Computed values

α-cristobalite SiO<sub>2</sub>(101) slab with single (Q3) silanols at a coverage of 4.9 nm⁻², surface O atom (bonded to Si, and to Hf of the adsorbate; 0.3 Å below the adsorbate-free surface's top heavy atom) beside the adsorbed product of the step O-HfCl(OH)2* + H2O → O-Hf(OH)3* + HCl (earlier: HfCl4 binds at O-H and loses Cl as HCl, then H2O replaces the grafted group's Cl with OH, releasing HCl (twice)), adsorbed at an areal density of 0.61/nm² | r2SCAN+rVV10 (remark: the product may have lower forms) | d(O–Si): 1.61 Å | O–Hf bond length to the adsorbate: 1.94 Å